With PBEsol, we obtain for ScGaO3 (P63/mmc, no. 194) (+2% (0001) biaxial strain) a conduction-band effective mass of 0.37 m₀.